First-principles data

We ran PBE0-D3(BJ)//ωB97X-D3(BJ) on electron-impact cracking of InF<sub>2</sub>Br gas to InFBr⁺ + F + 2e⁻ (remark: not checked against measurements) and found that its reaction threshold energy from thermochemistry at 0 K is 12.59 eV. When the gas-phase DEA pathway of Mo(C<sub>6</sub>H<sub>6</sub>)<sub>2</sub> with Mo(C<sub>6</sub>H<sub>6</sub>)⁻ as the ionic fragment and C<sub>6</sub>H<sub>6</sub> as the neutral fragment is calculated with r2SCAN-D4//ωB97X-D3(BJ) (remark: not checked against measurements), the reaction threshold energy from thermochemistry at 0 K is 2.94 eV. When the reaction ZrF<sub>4</sub>(OH<sub>2</sub>)(g) + e⁻ → ZrF<sub>4</sub>⁺(g) + H<sub>2</sub>O(g) + 2e⁻ is calculated with r2SCAN-D4//ωB97X-D3(BJ) (remark: not checked against measurements), the reaction threshold energy from thermochemistry at 0 K is 14.16 eV. We ran ωB97M-V//ωB97X-D3(BJ) on the gas-phase DEA pathway of CF<sub>3</sub>CH<sub>2</sub> with CF<sub>3</sub>⁻ as the ionic fragment and CH<sub>2</sub> as the neutral fragment (parent molecule: 2,2,2-trifluoroethyl radical) (remark: not checked against measurements) and found that its reaction threshold energy from thermochemistry at 0 K is 2.81 eV.